Simulation summary

PBEsol gives the (001) surface of LaRhSn2 in Cmcm (4.6 Å film) a work function φ of 3.88 eV.

PBEsol gives a tetragonal CeNi2P2(100) slab in I4/mmm (7.8 Å film) a work function φ of 3.72 eV.

r2SCAN+SOC predicts that a cubic Pd2AgSb(110) slab in Fm-3m (4.6 Å film) has a work function φ of 4.37 eV.

r²SCAN predicts that the (10-10) surface of ZrFeSb in P63mc (11.2 Å film) has a work function φ of 4.21 eV.

r²SCAN predicts that a cubic SrB6(110) slab in Pm-3m (11.8 Å film) has a work function φ of 4.89 eV. In experiments on SrB6 (Pm-3m), the work function is 2.67 eV (thermionic emitter).

r²SCAN gives a (110) film of Pd3Te (about 14 Å thick, with Pt for the outermost Pd) (remark: doubtful: the cells may differ in a second way, such as a distortion that only some of them made, so their differences needn't come from the stated change) a work function φ of 4.66 eV.

r²SCAN gives a tetragonal YCu4(001) slab in I4/mmm (4.4 Å film) a work function φ of 3.26 eV.

vdW-DF gives a (100)-oriented slab of MgAg2Cu (about 10 Å thick ({110} on the underlying tetragonal axes), with Pd for the outermost Ag) a work function φ of 3.86 eV.

HSE06 gives a monoclinic Y3FeAg(010) slab in P21/m (7.6 Å film) a work function φ of 2.67 eV.

HSE06 gives a (100)-oriented slab of CaPdAgSi2 (about 10 Å thick, with Cd for the outermost Ag) a work function φ of 4.23 eV.

r²SCAN predicts that a (10-10)-oriented slab of TaW6 (about 10 Å thick ({541} on the underlying cubic axes)) has a work function φ of 4.58 eV.

vdW-DF gives a tetragonal LuCuAs2(100) slab in P4/nmm (7.6 Å film) (remark: doubtful) a work function φ of 4.12 eV.

optB88-vdW gives a nanosheet of monoclinic MoReS4 in Pc (1 layer) a work function φ of 4.60 eV.

MS-B86bl gives a tetragonal Nb8Sn(110) slab in I4/mmm (13.9 Å film) a work function φ of 4.40 eV.

r2SCAN+rVV10 predicts that a rhombohedral VMo6(10-11) slab in R-3m (7.5 Å film) has a work function φ of 4.16 eV.

LDA predicts that an orthorhombic BaCoSi2(100) slab in Pmmn (7.7 Å film) has a work function φ of 2.67 eV.